Crystal, Space group, Method, Remark, B/G, Speed of longitudinal sound waves [km/s], Transverse speed of sound [km/s], Average sound speed v_avg [km/s], Debye characteristic temperature [K], Minimum lattice thermal conductivity κ_min [W/m·K]
hexagonal Hf3O, #182, r²SCAN, "metallic, and in good metals electrons carry most of the heat", 1.97, 4.47, 2.46, 2.74, 317, 0.79